Calculated properties

rhombohedral TaIr3 (R-3m, no. 166) | optB88-vdW | electronic DOS in a window of about ±0.4 eV centered on the Fermi energy 0.410 states/eV per atom
orthorhombic RuPd5GeSi2 (Amm2, no. 38) | MS1 | electronic DOS in a window of about ±0.4 eV centered on the Fermi energy 0.463 states/eV per atom
Y5Ga2Sn (Fmmm), In substituting for Sn, 1 in 4 | r2SCAN | electronic DOS in a window of about ±0.4 eV centered on the Fermi energy 0.879 states/eV per atom
monoclinic In5GaAs2Sb4 (Pm, no. 6), neutral As-on-Sb antisite (site 1 of 4), 24-atom supercell | LDA | electronic DOS in a window of about ±0.4 eV centered on the Fermi energy 0.497 states/eV per atom
CaNi2Zn3 (P6/mmm), Sn substituting for Zn (site 1 of 2), 5.56% Sn | r2SCAN+rVV10 | electronic DOS in a window of about ±0.4 eV centered on the Fermi energy 0.450 states/eV per atom
tetragonal Mg3TiRh4 (P4/mmm, no. 123), Pd atom occupying a Rh lattice site, 1 of 16 replaced | HSE06 | electronic DOS in a window of about ±0.4 eV centered on the Fermi energy 0.285 states/eV per atom
monoclinic Ir2W2PO9 (Cm, no. 8), long dopant–dopant distance | HSE06 | electronic DOS in a window of about ±0.4 eV centered on the Fermi energy 0.216 states/eV per atom
Ta3GaC2 (P63/mmc) | HISS | electronic DOS in a window of about ±0.4 eV centered on the Fermi energy 0.145 states/eV per atom